Calculated properties

| Compound | Symmetry | Case | Method | Remark | Energy of substitution [eV] |
|---|---|---|---|---|---|
| Ga6AlSb7 | Imm2 | In substituting for Ga (site 2 of 3), 1 in 12 | r2SCAN | - | 0.09 |
| Y2AgZn4Al3 | C222 | cadmium-for-zinc substitution (Cd(Zn)) (site 2 of 3), 1 out of 12 | r²SCAN+rVV10 | - | 0.41 |
| CoAsTe | P213 | selenium-for-arsenic substitution (Se(As)), 1 out of 16 | MACE-MPA-0 (machine-learned potential) | - | -0.37 |
| rhombohedral KNbO3 | R3m | Ta substituting for K, 1 in 7 | PET-OMat-S (machine-learned potential) | - | 2.37 |
| germanium(II) fluoride | P212121 | bismuth-for-germanium substitution (Bi(Ge)), 1 out of 8 | LDA | doubtful: it includes the strain energy of another functional's geometry | 1.25 |
| Ca2Au3Bi | P6/mmm | Ti substituting for Ca (next to 12 Au and 2 Ca), 1 in 12 | r²SCAN+D3(BJ) | doubtful: it includes the strain energy of another functional's geometry | 2.01 |
| MgRh2Pt | P4/mmm | lead-for-magnesium substitution (Pb(Mg)), 1 out of 8 | PBEsol | - | 1.60 |
| Ag2HgGeS2Te2 | Fmm2 | bromine-for-tellurium substitution (Br(Te)), 1 out of 8 | MACE-MPA-0 (machine-learned potential) | - | -0.51 |